Within DFT-PBEsol, P substituting for O (site 4 of 6) in In2CrMnO6 (P1) (1 in 18) is found to have a total spin moment per cell of 20 Bohr magnetons and a maximum atom-resolved spin moment of 3.416 Bohr magnetons.
Ta-site Re in trirutile Ta₂ZnO₆ (on 1 of 8 sublattice sites) was studied in r2SCAN+rVV10, where its total spin moment per cell equals 2 Bohr magnetons and its maximum atom-resolved spin moment equals 1.074 Bohr magnetons.
Within r2SCAN+D3(BJ), In-site Ge in monoclinic indium aluminum selenide (InAlSe₃) (Cc) (on 1 of 6 sublattice sites) is found to have a total spin moment per cell of 0.926 Bohr magnetons and a maximum atom-resolved spin moment of 0.179 Bohr magnetons.
Within DFT-r2SCAN, Mn-site Mg (site 1 of 2) in rhombohedral bismuth indium manganese oxide (BiInMn₂O₆) (R3) (on 1 of 8 sublattice sites) is found to have a total spin moment per cell of 27 Bohr magnetons and a maximum atom-resolved spin moment of 3.958 Bohr magnetons.
Within r2SCAN+D3(BJ), Mg-site Cu in chalcopyrite MgSiP₂ (on 1 of 16 sublattice sites) is found to have a total spin moment per cell of 1 Bohr magnetons and a maximum atom-resolved spin moment of 0.251 Bohr magnetons.
Within WC, a neutral Fe vacancy (site 1 of 2) in tavorite LiFeSO4F (P-1) (32-atom cell) (remark: doubtful: the moment doesn't fit the electron count, so bands are partly filled on this k-mesh) is found to have a total spin moment per cell of 4.911 Bohr magnetons and a maximum atom-resolved spin moment of 3.935 Bohr magnetons.
Within DFT-r2SCAN, Ge-site Al in hexagonal InCr₄GeC₂ (P-6m2) (on 1 of 4 sublattice sites) (remark: doubtful: the cells may be in different spin or electronic states, so their differences needn't come from the stated change) is found to have a total spin moment per cell of 21.29 Bohr magnetons.
Neutral H in an interstitial position in triclinic ordered Ga₀.₅Al₀.₅P₀.₈₇₅As₀.₁₂₅ (P1) (supercell of 32 atoms) was studied in DFT-HSE06 (remark: doubtful), where its total spin moment per cell equals 0.000 Bohr magnetons and its maximum atom-resolved spin moment equals 0.000 Bohr magnetons.
A neutral Sc vacancy (site 2 of 2) in Sc2S3 (C2/c) (30-atom cell) was studied in WC (remark: doubtful: the moment doesn't fit the electron count, so bands are partly filled on this k-mesh), where its total spin moment per cell equals 2.505 Bohr magnetons and its maximum atom-resolved spin moment equals 0.436 Bohr magnetons.
Cd substituting for Mn in CuMnTe2 (P-4m2) (25% Cd) was studied in LAK (remark: doubtful: the smearing may have much effect on the result), where its total spin moment per cell equals 11 Bohr magnetons.
Within MVS, Pb substituting for Bi in LaBiO2Te (I4mm) (1 in 5) (remark: doubtful: the moment doesn't fit the electron count, so bands are partly filled on this k-mesh) is found to have a total spin moment per cell of 0.740 Bohr magnetons and a maximum atom-resolved spin moment of 0.084 Bohr magnetons.
Within DFT-r2SCAN, a neutral P vacancy (site 4 of 4) in monoclinic indium aluminum phosphide (In₆AlP₇) (Cm) (supercell of 28 atoms) is found to have a total spin moment per cell of 0.926 Bohr magnetons and a maximum atom-resolved spin moment of 0.079 Bohr magnetons.